Computed values

ordered In0.75Ga0.25Bi (#121) | DFT-PBEsol | mean atomic volume 28.4 Å³ per atom